Computed values

| Compound | Space group | System | Theory | Remark | Highest phonon wavenumber at q = 0 (without LO–TO splitting) [cm-1] |
|---|---|---|---|---|---|
| Pt2Si | I4/mmm | +1% uniaxial strain along [001] | HSE06 | without LO-TO splitting | 331 |
| InRuZr2 | P4/mmm | in the Zr2FeIn lattice | HSE06 | doubtful: it relaxed to a cell whose proportions differ from the given one's by over 8%; without LO-TO splitting | 210 |
| In4NAs3 | Amm2 | -0.75% (001) biaxial strain | MACE-MPA-0 (machine-learned potential) | without LO-TO splitting | 412 |
| CaCu2SiS3Se | Cm | - | GGA-PBEsol | without LO-TO splitting | 509 |
| NiIrMnV | Pmmm | uniaxial strain ∥ [100]: +2%, transverse dimensions constant | r²SCAN | doubtful; without LO-TO splitting | 271 |
| Ir3Cr | Pm-3m | [111] axis strained uniaxially by +2% | r²SCAN | without LO-TO splitting | 201 |
| InAl2As2Sb | Pm | on the lattice of GaAl2As2Sb | r²SCAN | without LO-TO splitting | 386 |
| Sn3GeS2Se6 | P3m1 | +0.8% biaxial strain in the (0001) plane | rVV10 | without LO-TO splitting | 289 |